Simulation summary

Within GAM, AuCu4Sn3 (No. 25) is found to have a density of states within about 0.4 eV of the Fermi level of 0.403 states/eV per atom.

Within GGA-PBEsol, copper on the indium site in L12 Ni3In (1/8 substitution) is found to have a lattice constant a of 3.661 Å, a mean distance from the doped site to its 12 nearest neighbours of 2.513 Å and a change in volume per atom of -1.797 %.